Simulation summary

a-HfO₂ (6.7 OH/nm²), reaction O-H* + HfCl4 → O-HfCl3* + HCl at a full inhibitor layer of benzoic acid (bound by PhCOOH + OH* → C7H5O2* + H2O; 5.0 per nm²), A = 1.19 nm², P = 10 Pa
functional: transition-state theory on rev-vdW-DF2//r2SCAN+rVV10
remark: not checked against measurements; from a constrained structure, not a true saddle; one patch of a glass that a learned potential made; with estimated vibrations
log10[k(250 °C)/s⁻¹] for the adsorbed precursor state reacting: -28.6